According to DFT (PBEsol), a neutral Sb-site vacancy (site 4 of 6) in Ga2AlSb3 in Pm, #6 (relative to the pure elements, supercell of 24 atoms) has a defect formation energy of 2.66 eV.
At the DFT (PBE) level, Sr2AgO4 in I4/mmm, #139 (remark: doubtful) shows a density of states within about 0.2 eV of the Fermi level of 0.167 states/eV per atom.